Calculated properties

## IrBi2O6 in Pc
optB86b-vdW results
near-Fermi-level density of states (DOS, window half-width ≈ 0.4 eV): 0.517 states/eV per atom